Computed values

DFT (PBEsol) run on PrAuAl3 [#107] finished: crystal density = 6.995 g/cc, ⟨dNN⟩ = 2.632 Å, unit-cell edge length a = 4.273 Å, lattice constant c = 10.89 Å, mean distance between the gold site and the 5 closest atoms = 2.520 Å